Simulation summary

r2SCAN+rVV10 run on Mg2(CH2O2N)(BO3) in Ama2, (010) surface finished: surface energy per unit area = 0.63 J m-2
r2SCAN run on Ba₂Fe₃IrAs₄(130) surface in Ibam finished: surface energy per unit area = 0.96 J m-2
r2SCAN run on CuMg₂InSe₄ in I-42m finished: mass density = 4.43 g/cc, energy relative to the most stable decomposition products = 20 meV/atom, cohesive energy of the solid = 3.47 eV atom⁻¹
r2SCAN+rVV10 run on Co₂Au₂Se₅ in Pm (remark: the magnetic order is undecided) finished: maximum local magnetic moment = 1.12 Bohr magnetons, μ_0M = 0.13 T, spin polarization ratio at the Fermi energy (absolute value) = 69 %, min(E_non-FM) − E_FM = 0.0 meV per magnetic atom
r2SCAN run on Bi2O3(SeO4) in P21 (remark: the magnetic order is undecided) finished: magnetization M = 0.05 μB per atom
r2SCAN+U run on Mg₃VO₄ in P2/c finished: calculated hydrostatic band-gap deformation potential (∂E_g/∂ ln V) = -6.83 eV, pressure coefficient of the energy gap (dE_g/dp) = 39.9 meV per GPa, calculated direct-gap volume deformation potential a_V = -6.83 eV, relative increase in magnetic moments upon 1% volume expansion = 0.19 %
HSE06 run on Ca₂Tc₃O₈ in C2/m finished: magnetization M = 0.00 μB per atom
r2SCAN+U run on Cu₃GeSi₂O₉ in P2₁/m finished: formation energy per atom = -1.93 eV atom⁻¹
r2SCAN run on TaFeSn4 in P4/nbm finished: formation energy per atom = 0.16 eV atom⁻¹
r2SCAN+rVV10 run on ScAlP in P4/nmm finished: formation energy per atom = -1.10 eV atom⁻¹
r2SCAN run on Ni₃Mo₂N₄ in P-1 (remark: the magnetic order is undecided) finished: magnetization M = 0.02 μB per atom
r2SCAN+U run on MnTe₂O₅ in P4₂/nbc finished: compression modulus = 54 GPa